Simulation summary

## a C vacancy near the interface of SiO2 on the polar faces of 4H-SiC (model 3), 5.8 Å into the 4H-SiC from interface 2, the C face, (000-1), of 4H-SiC against SiO2, at a site bonded to 4 Si
HSE06 hybrid DFT results
remark: one site in one model; a metastable level; this method missed its lab check
vertical 0-to--1 level measured from the valence band maximum of 4H-SiC: 3.33 eV
Franck-Condon shift in the final state of the 0 → -1 charge transition: 0.50 eV
vertical -1-to-0 level measured from the valence band maximum of 4H-SiC: 2.14 eV
Franck-Condon shift in the final state of the -1 → 0 charge transition: 0.69 eV
total mass-weighted displacement, 0/-1: 2.2 amu^½ Å